| Crystal | Space group | System | Method | Remark | Result |
|---|---|---|---|---|---|
| bare Ag(111) | - | ordered monolayer of the sulfonic acid C12H26O3S (R-SO3H → RSO3* + ½ H2, R = dodecyl) | BEEF-vdW on rev-vdW-DF2 geometries | not checked against measurements; a small difference, which magnifies errors | ΔE per added molecule (3.47 → 3.97 molecules/nm², ΔE < 0 favorable) -1.4 eV; ΔE per added molecule (3.97 → 4.63 molecules/nm², ΔE < 0 favorable) -0.5 eV |
| alpha-quartz silicon(IV) oxide | P3_221 | defect pair of a S-on-O substitution and a Zr-on-Si substitution, total magnetic moment 1 μB for q = +3 and 0 μB for q = +2, metastable configuration at q = +2 | HISS | it has rearranged away from the named sites; an unsure charge correction; one vibration describes it poorly; such values missed their lab check | Huang–Rhys factor on the q = +3 potential energy surface, starting from the q = +2 structure 74; 1D effective phonon energy ħΩ, charge +3, +3/+2 CCD 23 meV; Huang–Rhys factor on the q = +2 potential energy surface, starting from the q = +3 structure 50; 1D effective phonon energy ħΩ, charge +2, +3/+2 CCD 25 meV; photoluminescence linewidth at 0 K for recombination of a conduction-band electron with the defect in charge state +3 0.50 eV |